Computed values

According to HSE06, B4CO4 in Cc has a calculated minimum vertical gap between the valence and conduction bands of 8.56 eV. At the r²SCAN+U+V (U and V by linear response) level, NiMnI2 in P3m1 (element: Mn) shows a maximum atomic moment m_max within r²SCAN+U+V of 4.37 μB.